Calculated properties

* rhombohedral CoIrNi2Si8 (space group R-3m, rhombohedral): MACE-MPA-0 (machine-learned potential) (remark: doubtful: the cell and its end members may not have kept one structure) ΔH_mix relative to CoNiSi4 (R-3m) and IrNiSi4 (R-3m) 7.029 meV/atom